First-principles data

compound, space group, system, theory, enthalpy of dissolution per Be atom [eV], Be dissolution enthalpy under solute-saturated conditions [eV], volume change per Be solute atom [Å3]
ScHf4N5, R-3m, dilute Be solute, r2SCAN, 0.11, 0.97, -3.6
AlNb3C, Cmcm, isolated Be impurity, r2SCAN, -0.06, 0.28, -6.0
AlTi3C4, Pm-3m, isolated Be impurity, r2SCAN, 1.35, 1.78, 6.6
Zr5C4, R-3m, isolated Be impurity, r2SCAN, 0.94, 1.21, 5.7